DFT results

α-cristobalite SiO2(101) surface with a coverage of 4.9 F/nm², etch step (*O)SiF3 + H(g) → *OH + SiF3(g) (H• breaking the last Si-O back bond, from the O side; once the site has reacted with 2 HF), 1.63 nm² surface cell by r2SCAN+rVV10 (remark: this method missed its lab check on barriers; a lower path may exist; semilocal DFT tends to lower or remove radicals' barriers) => activation barrier relative to the adsorbed reactants 1.53 eV, ΔETS vs. isolated reactants 1.47 eV, transition-state energy relative to the adsorbed products 1.02 eV, overall reaction barrier, taken as the greatest climb from any state to a later one on the energy profile including desorption 1.53 eV